compound; space group; system; functional; result
Zn2AgY3Mg3; P31m; neutral Y vacancy, 27-atom simulation cell; HSE06; electronic DOS in a window of about ±0.4 eV centered on the Fermi energy 0.623 states/eV per atom
Na2MgIrO4; P2/m; Cl substituting for O (6-fold site), 1 in 16; PBEsol; "electronic DOS in a window of about ±0.4 eV centered on the Fermi energy 0.421 states/eV per atom; spin polarization P close to the Fermi level -14.03 %; cell spin magnetic moment 1.449 μB; largest local magnetic moment (spin contribution) 0.301 μB"
B2 TiRu; Pm-3m; La substituting for Ti, 6.25% La; r2SCAN+SOC; electronic DOS in a window of about ±0.4 eV centered on the Fermi energy 0.339 states/eV per atom
Pd11V; Cmmm; -; HSEsol; electronic DOS in a window of about ±0.4 eV centered on the Fermi energy 0.776 states/eV per atom